Computed values

Q: What does DFT-r2SCAN give for monoclinic Ir₂Sb₂SeS (P2₁)?
A: The energy of mixing from IrSbSe and IrSbS in the P213 structure is 11.38 meV/atom.

Task: estimate the revTPSS result for rhombohedral Ir₄Sb₄SeS₃ (R3) (remark: doubtful: it includes the strain energy of another functional's geometry).
Answer: energy of mixing from IrSbSe and IrSbS in the P213 structure 8.277 meV/atom

Task: estimate the vdW-DF-cx result for rhombohedral Ir₄Sb₄Se₃S (R3) (remark: doubtful: it includes the strain energy of another functional's geometry).
Answer: energy of mixing from IrSbSe and IrSbS in the P213 structure 8.677 meV/atom